{"compound": "orthorhombic Pt2AlNbO8", "space_group": "Imm2", "method": "a learned potential, Reuss's bound at 300 K, on a structure that the potential relaxed and DFT didn't", "MLFF Reuss bound on the bulk modulus at T = 300 K [GPa]": 241.6}
{"compound": "Sc2AuGe", "space_group": "Fm-3m", "method": "DFT (PBE)", "formation energy per atom [eV/atom]": -0.73}
{"compound": "Si2P6O3F2", "space_group": "P2", "method": "r²SCAN+rVV10 with independent particles and HSE06's gap, at long wavelengths", "Δn(ω→0) in the IPA": 0.775, "zero-frequency IPA refractive index n(0)": 2.37}
{"compound": "monoclinic Tl2SeO3", "space_group": "C2", "method": "r²SCAN+rVV10", "effective hole mass mh* along the direction of largest mass [mₑ]": 6.26, "separation ΔE between the top valence band and the next lower band at the hole band edge [eV]": 0.58, "smallest splitting between the lowest and next conduction bands near the conduction band minimum [eV]": 0.06, "closest approach in energy of the top valence band to the next lower band around the VBM [eV]": 0.14, "max(⟨me*⟩, ⟨mh*⟩) [mₑ]": 2.46, "mean effective mass ratio max(me*, mh*)/min(me*, mh*)": 1.28}
{"compound": "tetragonal Ag2BeTe2", "space_group": "P-4m2", "method": "DFT (r2SCAN)", "atomic volume [Å^3/atom]": 23.7}
{"compound": "tetragonal B5H9", "space_group": "I4mm", "method": "r²SCAN+rVV10", "total magnetic moment per atom [μB/atom]": 0.00}
{"compound": "rhombohedral NaSbF6", "space_group": "R-3", "method": "DFT (r2SCAN)", "ε∞": 1.86, "lowest optical phonon frequency at Γ [1/cm]": 77, "ω_max(Γ) with LO–TO splitting [1/cm]": 700}
{"compound": "Cu2TiTe3", "space_group": "C2/m", "method": "r²SCAN+rVV10", "Cu EFG Vzz [10²¹ V/m²]": 2.95, "field-gradient asymmetry (Vxx − Vyy)/Vzz at the Cu nucleus": 0.17, "ν_NQR(⁶³Cu) [MHz]": 7.88, "CQ(⁶³Cu) [MHz]": 15.69}